First-principles data

With r²SCAN, we obtain for MnFe2CuN (P4/mmm) a formation energy from the elements of -0.12 eV/atom.